Simulation summary

[r2SCAN] missing O atom near the interface of amorphous HfO2 with amorphous InGaZn4O7, depth in a-HfO2 = 0.2 Å, relative to interface 1 (remark: one site in one model; shallow levels aren't counted; the defect moves or rebonds away from this site; a lower structure may be missing): stable charge state across the a-InGaZn4O7 band gap = 2 e
[HSE06] an O vacancy with added F near the interface of amorphous Al2O3 on amorphous InGaZn4O7, 0.2 Å into the amorphous Al2O3 from interface 1 (remark: one site in one model; shallow levels aren't counted): stable charge state across the a-InGaZn4O7 band gap = 1 e